Computed values

crystal, space group, system, functional, remark, result, experiment
monoclinic Cd₃O₆Te, -, -, DFT-PBE, -, energy of formation -1.07 eV/atom, -
CuHfRbS₃, Cmcm, -, DFT-r2SCAN, -, electronic permittivity by r2SCAN 6.50, -
Au₃Cl₆Fe, R-3, -, r2SCAN+U+rVV10, -, calculated band gap 0.65 eV, -
Cd₂S₄Si, P-42m, -, DFT-r2SCAN, -, density 3.76 g/cm³, -
Mn₄S₈Zn, F-43m, -, DFT-PBEsol, -, density 4.55 g/cm³, -
Cs₂KMnO₄, Cmc2₁, -, r2SCAN+U, the magnetic order is undecided, largest atomic moment 1.55 μB; magnetisation 0.00 T; lead of parallel spins over the best other order 0.0 meV per magnetic atom, -
CoMgO₃, P-1, -, r2SCAN+U, -, energy of formation -1.76 eV/atom, -
monoclinic CrF₆Na₃, -, -, DFT-PBE, -, energy of formation -2.77 eV/atom, -
Tl2Pb3Se4, C2/m, -, r2SCAN+rVV10, -, calculated band gap 0.41 eV, -
RbAu3Sn2, P-1, -, DFT-r2SCAN, -, energy of formation -0.23 eV/atom, -
CdI2, P-3m1, -, DFT-PBE, -, density 4.80 g/cm³; cohesive energy 1.72 eV/atom, "density 5.67 g/cm³ (α (C6)), cohesive energy 126 kcal/mol (CdI2 type)"
LaPtSi, P4/nmm, -, r2SCAN+rVV10, -, calculated band gap 0.00 eV, "LaPtSi (tI12, I41md): band gap 0 eV (a metal, no gap)"
KFe3Nb4O12, Im-3, -, r2SCAN+U, the magnetic order is undecided, net moment 0.00 μB/atom, -
NbRe₂Sb(1 0 0) surface, Fm-3m, another cut, r2SCAN+rVV10, -, surface energy 2.97 J/m2, -
AlCoH₅Na, P4/nmm, -, DFT-r2SCAN, -, density 2.97 g/cm³; cohesive energy 2.82 eV/atom, -
Co₂Ge₃S₈, I-4, -, DFT-r2SCAN, -, net moment 0.00 μB/atom, -